MnI2 [P-3m1] by revPBE+D3 (remark: D3 may have made this false) → lattice constant a 4.042 Å, lattice constant c 6.607 Å [measured: a = 4.16, c = 6.82 Å (CdI2 type)]